DFT results

We ran r2SCAN on Ga8Cu3Mg3 in Immm, #71 and found that its density is 5.98 g cm⁻³, its energy relative to competing phases is 31 meV atom⁻¹, its energy of cohesion is 2.95 eV per atom and its DOS(EF) is 0.20 per eV per atom.
We ran DD-RSH-CAM on LiNO3 in R-3c, #167 and found that its theoretical smallest vertical gap relative to the band gap Eg, both from DD-RSH-CAM is 0.33 eV.
We ran r2SCAN on a dilute W solute in HfTaC2 in R-3m and found that its solution energy of W is 0.27 eV, its enthalpy of solution of W at saturation is 0.62 eV and its volume change per W solute atom is -1.9 Å3.
When CoP2 in P21/c, #14 is calculated with r2SCAN+rVV10, the atomic volume is 12.8 Å³/atom.
When Ga2CoZr6 in P-62m, #189 is calculated with r2SCAN, the theoretical Eg is 0.00 eV.
When Mo4GaAlC2 in P-6m2 is calculated with r2SCAN, the atomic volume is 13.2 Å³/atom.
We ran r2SCAN+rVV10 on the (0001) surface of HoHCl2 in P63/mmc and found that its specific surface energy is 0.11 J/m^2.
When the (100) surface of HfZr3N4 in Pm-3m is calculated with the study of adsorption in HSE06+D4 (starting from r2SCAN's structures) (remark: on one of two sides that nearly tie), the adsorption energy ΔE_H calculated with HSE06+D4 is -0.47 eV, the adsorption energy ΔE_Cl calculated with HSE06+D4 is -2.56 eV and the E_ads(H) − E_ads(Cl) (HSE06+D4) is 2.09 eV.
We ran the study of adsorption in HSE06+D4 (starting from r2SCAN's structures) on CuNiTi(110) surface in I4mm, #107 and found that its adsorption energy ΔE_O calculated with HSE06+D4 is -1.08 eV, its adsorption energy ΔE_N calculated with HSE06+D4 is -1.35 eV and its E_ads(N) − E_ads(O) (HSE06+D4) is -0.27 eV.
When 1:2 ordered perovskite Ta2MgBa3O9 is calculated with HSE06, the theoretical Eg (direct) is 5.06 eV and the theoretical band gap including spin-orbit coupling is 4.81 eV.
When MnHg4Te4S in I-4, #82 is calculated with r2SCAN+rVV10, the formation energy per atom is -0.23 eV per atom.
When Ce2O2Se in P-3m1, #164 is calculated with r2SCAN, the net spin moment is 0.00 Bohr magnetons per atom.
When ordered Hf0.8Zr0.2N(001) surface in I4/m, #87 is calculated with r2SCAN (remark: on (001), O next to Hf, H to N), the r2SCAN energy of H2O fragments coadsorbed on neighboring sites is -0.98 eV.
We ran RPBE on the (11-20) surface of 10H-ZnS in P63mc and found that its ΔE_H (RPBE) is 1.87 eV.
We ran HSE06 on CrAsO4 in Pnma, #62 and found that its theoretical Eg is 4.30 eV.
When rock-salt MgSe in Fm-3m is calculated with r2SCAN+rVV10, the formation energy per atom is -1.47 eV per atom. Experimentally, it has a formation enthalpy of -272 kJ/mol (NaCl type (B1), 298 K).